[DFT (r2SCAN)] skutterudite LaRu4As12, Sn_As, 1 of 24 replaced: DOS within ~0.4 eV of E_F = 0.413 states/eV per atom
[DFT (r2SCAN)] hexagonal ZrP [P63/mmc], Nb substituting for Zr, 1 in 16: DOS within ~0.4 eV of E_F = 0.308 states/eV per atom
[hybrid DFT (HSE06)] C14 Be2W [P63/mmc, hexagonal], Ta_W, 1 of 12 replaced: DOS within ~0.4 eV of E_F = 0.196 states/eV per atom
[DFT (LDA)] Mn2CoIrNi5 [Cm]: DOS within ~0.4 eV of E_F = 1.519 states/eV per atom, spin polarization near the Fermi level = -1.85 %, highest spin moment of any atom = 2.799 μ_B
[r2SCAN+D3(BJ)+SOC] Zr4NbAu3 [P4/mmm], In substituting for Au (8-fold site), 1 in 12: DOS within ~0.4 eV of E_F = 1.035 states/eV per atom
[DFT (r2SCAN)] ordered Mg0.75Zn0.25Pt [C2/m, monoclinic], In_Mg (next to 8 Pt and 4 Zn), 1 of 12 replaced (remark: doubtful): DOS within ~0.4 eV of E_F = 0.238 states/eV per atom
[DFT-PBEsol] Pt5Pd2Zn [C2/m, monoclinic], V_Zn (q = 0), supercell size: 32 atoms: DOS within ~0.4 eV of E_F = 1.058 states/eV per atom
[DFT (r2SCAN)] SnSi5 [P3m1, trigonal]: DOS within ~0.4 eV of E_F = 0.083 states/eV per atom